Computed values

Task: estimate the HSE06@PBE result for GeSi5C6 (Cm, monoclinic) (lattice fixed to that of PbSi5C6).
Answer: theoretical smallest direct gap 2.549 eV

Task: estimate the mBJ result for Na6AsPSe8 (P-4, tetragonal) (under biaxial strain of -1.5% in the (001) plane).
Answer: theoretical smallest direct gap 1.415 eV